Simulation summary

* FeSiP3O11 [R-3c]: r²SCAN+U largest atomic magnetic moment 4.11 Bohr magnetons, saturation magnetic polarisation Js 0.00 T, energy gain of the FM state over the most stable alternative spin configuration -2 meV per magnetic atom
* vanadium phosphide [P63/mmc]: r²SCAN+rVV10 largest atomic magnetic moment 1.30 Bohr magnetons, saturation magnetic polarisation Js 0.00 T, modulus of the electron spin polarization P(EF) 0.00 %, energy gain of the FM state over the most stable alternative spin configuration -66.8 meV per magnetic atom
* Tc(NH3)2O(OH)2 [C2]: r²SCAN+rVV10 largest atomic magnetic moment 1.34 Bohr magnetons, saturation magnetic polarisation Js 0.00 T, energy gain of the FM state over the most stable alternative spin configuration -347 meV per magnetic atom
* Fe3NS2 [Imm2]: DFT (r2SCAN) largest atomic magnetic moment 3.05 Bohr magnetons, saturation magnetic polarisation Js 0.00 T, energy gain of the FM state over the most stable alternative spin configuration -369 meV per magnetic atom
* Zr4CoPd4Sn4 [P-43m]: r²SCAN+rVV10 largest atomic magnetic moment 1.81 Bohr magnetons, saturation magnetic polarisation Js 0.00 T, modulus of the electron spin polarization P(EF) 0.00 %, energy gain of the FM state over the most stable alternative spin configuration -10 meV per magnetic atom
* Ba2NbMoO6 [I41/amd]: DFT (r2SCAN) largest atomic magnetic moment 1.19 Bohr magnetons, saturation magnetic polarisation Js 0.00 T, energy gain of the FM state over the most stable alternative spin configuration -251 meV per magnetic atom
* FeGaAlRhO6 [P3m1]: r²SCAN+U largest atomic magnetic moment 3.66 Bohr magnetons, saturation magnetic polarisation Js 0.00 T, energy gain of the FM state over the most stable alternative spin configuration -308 meV per magnetic atom
* SrMn3O4 [P63mc]: r²SCAN+U largest atomic magnetic moment 3.98 Bohr magnetons, saturation magnetic polarisation Js 0.00 T, energy gain of the FM state over the most stable alternative spin configuration -89 meV per magnetic atom
* Mn2CoGa2 [I4/mmm]: DFT (r2SCAN) largest atomic magnetic moment 3.54 Bohr magnetons, saturation magnetic polarisation Js 1.10 T, modulus of the electron spin polarization P(EF) 7 %, energy gain of the FM state over the most stable alternative spin configuration 17 meV per magnetic atom
* TaCr2C2P [P63/mmc]: DFT (r2SCAN) largest atomic magnetic moment 2.00 Bohr magnetons, saturation magnetic polarisation Js 0.72 T, modulus of the electron spin polarization P(EF) 62 %, energy gain of the FM state over the most stable alternative spin configuration 28.8 meV per magnetic atom
* TiNbNi2 [R3m]: DFT (r2SCAN) largest atomic magnetic moment 0.71 Bohr magnetons, modulus of the electron spin polarization P(EF) 5 %
* Ba3FeTiN4 [Cmce]: DFT (r2SCAN) largest atomic magnetic moment 2.48 Bohr magnetons, saturation magnetic polarisation Js 0.00 T, energy gain of the FM state over the most stable alternative spin configuration -411 meV per magnetic atom
* BeMn3O4 [Pmn21]: r²SCAN+U largest atomic magnetic moment 3.99 Bohr magnetons, saturation magnetic polarisation Js 0.00 T, energy gain of the FM state over the most stable alternative spin configuration -150 meV per magnetic atom
* BaNb2Co2As4 [Imma]: r²SCAN+rVV10 largest atomic magnetic moment 1.31 Bohr magnetons, saturation magnetic polarisation Js 0.00 T, modulus of the electron spin polarization P(EF) 0.00 %, energy gain of the FM state over the most stable alternative spin configuration -5 meV per magnetic atom
* Sr4NiO5 [Pmmn]: r²SCAN+U largest atomic magnetic moment 1.60 Bohr magnetons, saturation magnetic polarisation Js 0.00 T, energy gain of the FM state over the most stable alternative spin configuration -30 meV per magnetic atom
* BaHfAl [Pmmn]: DFT (r2SCAN) (remark: the magnetic order is undecided) largest atomic magnetic moment 0.10 Bohr magnetons, saturation magnetic polarisation Js 0.01 T, modulus of the electron spin polarization P(EF) 0.00 %